CrB-type NbB [Cmcm], +2% uniaxial strain along [100] / r²SCAN / maximum distance from Nb to its first-shell neighbors 2.583 angstrom / average strain perpendicular to the loading direction -0.449 %
NbRh5 [Cmmm], under biaxial strain of -1.6% in the (010) plane / r²SCAN / maximum distance from Nb to its first-shell neighbors 2.742 angstrom / (010) out-of-plane strain 1.547 %
TaNb11 [Immm], +1% biaxial strain in the (010) plane / r²SCAN / maximum distance from Nb to its first-shell neighbors 2.886 angstrom / (010) out-of-plane strain -1.481 %
Hf3NbO8 [Cmmm] / r²SCAN / maximum distance from Nb to its first-shell neighbors 2.172 angstrom
NbW2Mo8 [C2/m], under biaxial strain of -1.6% in the (010) plane / r²SCAN / maximum distance from Nb to its first-shell neighbors 2.748 angstrom / (010) out-of-plane strain 1.075 %
Hf2NbSnS8 [P2/m], [001] axis strained uniaxially by -2% / r2SCAN+D3(BJ) / maximum distance from Nb to its first-shell neighbors 2.495 angstrom / average strain perpendicular to the loading direction 0.458 %
NbNiGe [Pnma], under biaxial strain of +1% in the (001) plane / r²SCAN / maximum distance from Nb to its first-shell neighbors 3.429 angstrom / (001) out-of-plane strain -0.907 %
NbCu3Al [Cmcm], [001] axis strained uniaxially by -0.75% / r²SCAN / maximum distance from Nb to its first-shell neighbors 3.282 angstrom / average strain perpendicular to the loading direction 0.323 %
Ta3NbO6 [P-1], -2.4% uniaxial strain along [100] / r²SCAN / maximum distance from Nb to its first-shell neighbors 2.321 angstrom / average strain perpendicular to the loading direction 0.610 %
Ta8Nb3 [C2/m], under biaxial strain of -3% in the (001) plane / r²SCAN / maximum distance from Nb to its first-shell neighbors 2.937 angstrom / (001) out-of-plane strain 3.621 %
Nb5B6 [Cmmm], under biaxial strain of +0.5% in the (001) plane / r²SCAN / maximum distance from Nb to its first-shell neighbors 2.593 angstrom / (001) out-of-plane strain -0.322 %
Nb2Co2GeSi [Pmc21], at 12 GPa / r²SCAN / maximum distance from Nb to its first-shell neighbors 2.891 angstrom / relative volume change -4.672 %
Li3NbS2Se2 [Cmm2], -1.6% biaxial strain in the (100) plane / HSE / maximum distance from Nb to its first-shell neighbors 2.390 angstrom
NbRu3O8 [C2/m], -1% biaxial strain in the (001) plane / r²SCAN / maximum distance from Nb to its first-shell neighbors 1.991 angstrom / (001) out-of-plane strain 1.480 %
ordered Ta0.75Nb0.25N [Imm2], under biaxial strain of +1% in the (010) plane / r²SCAN / maximum distance from Nb to its first-shell neighbors 2.254 angstrom / (010) out-of-plane strain -0.340 %
Hf3Nb3Pt2 [Pmm2], -3% uniaxial strain along [010] / r²SCAN / maximum distance from Nb to its first-shell neighbors 3.240 angstrom / average strain perpendicular to the loading direction 0.623 %